Calculated properties

monoclinic ScMoO₄ [P2/c, No. 13] by r2SCAN0 -> maximum magnetic moment on an individual atom 0.48 Bohr magnetons, spontaneous magnetization 0.00 T, E(lowest non-FM order) − E(FM) -11 meV per magnetic atom
wolframite-type MgWO₄ [P2/c, No. 13] by r²SCAN -> maximum directional lattice thermal conductivity at 300 K from the Boltzmann transport equation with r2SCAN 10.25 W m⁻¹ K⁻¹
rhombohedral ScTaN₂ [R3̄m, No. 166] by r²SCAN -> volume 11 Å³/atom
rhombohedral Mg₃In₂Se₆ [R3, No. 146] by Boltzmann equation in r2SCAN+rVV10 -> coherence fraction κC/(κP + κC) at 300 K from r2SCAN BTE calculations 2.44 %, ratio of largest to smallest principal lattice thermal conductivity at 300 K from the phonon Boltzmann equation at the r²SCAN level 1.21, lowest principal lattice thermal conductivity at 300 K from the phonon Boltzmann equation with r2SCAN force constants 3.21 W m⁻¹ K⁻¹, mean phonon Γ/ω at 300 K (r2SCAN BTE) 1.34 %, direction-averaged lattice contribution to the thermal conductivity at 300 K from Boltzmann transport theory at the r2SCAN level 3.43 W m⁻¹ K⁻¹
orthorhombic Ti₃O₃N₂ (110) [Cmcm, No. 63] by r2SCAN+rVV10 -> E_vac − E_VBM 6.3 eV
MnIr5 [P2/m], (111) surface by r2SCAN+rVV10 -> E_vac − EF 5.4 eV
orthorhombic BaZn₂Sb₂ (102) [Pnma, No. 62] by r²SCAN (remark: perhaps lowered by a distortion) -> surface energy σ 0.5 J m⁻²
hexagonal Zr₅CuIn₃ [P6̄2m, No. 189] by r²SCAN -> formation enthalpy -0.3 eV atom⁻¹
cubic Sc₄C₃ [I4̄3d, No. 220] by HSE -> theoretical energy gap 1.0 eV
trigonal LaScPt₂Ge₂ [P3̄m1, No. 164] by r²SCAN -> density ρ 9.97 g/cm^3, E_hull (compound itself excluded from the hull) -20 meV atom⁻¹, density of states at the Fermi energy 0.32 per eV per atom
AlAs by Boltzmann equation in r2SCAN -> coherence fraction κC/(κP + κC) at 300 K from r2SCAN BTE calculations 0.00 %, ratio of largest to smallest principal lattice thermal conductivity at 300 K from the phonon Boltzmann equation at the r²SCAN level 1.00, lowest principal lattice thermal conductivity at 300 K from the phonon Boltzmann equation with r2SCAN force constants 101.92 W m⁻¹ K⁻¹, mean phonon Γ/ω at 300 K (r2SCAN BTE) 0.30 %, κl,avg at T = 300 K (r²SCAN) 101.92 W m⁻¹ K⁻¹; vs experiment: thermal conductivity 0.8 W/(cm K), or 80 W/(m K) (300 K)
rhombohedral ordered In₁.₅Al₀.₅O₃ [R3, No. 146] by r²SCAN -> volume 12 Å³/atom
orthorhombic La₅Bi₄Se (011) [Immm, No. 71] by r²SCAN -> E_vac − EF 3.1 eV
monoclinic MgZn₂Se₃ [Cc, No. 9] by r2SCAN+rVV10 -> B0 61 GPa
Sc4Ga2O [Fd-3m], temperature: 300, grain: 20 by GGA-PBEsol -> four-phonon scattering fraction for heat-carrying phonons at 300 K (BTE, PBEsol) 9.2 %, PBEsol BTE phonon MFP at 50% thermal conductivity accumulation at 300 K 16.2 nm
cubic La₄O [Pm3̄m, No. 221] by PBEsol, harmonic -> lowest Γ-point optical phonon frequency (PBEsol, negative if imaginary) 78 cm-1, PBEsol wavenumber of the highest mode at q = 0 with no LO-TO correction 287 cm-1, lowest phonon frequency at cell-doubling q-points (PBEsol, negative if imaginary) 24 cm-1, most negative imaginary-mode wavenumber calculated with the PBEsol functional (0 if none) 0 cm-1, upper edge of the PBEsol phonon spectrum 331 cm-1, centroid of the PBEsol phonon density of states 123 cm-1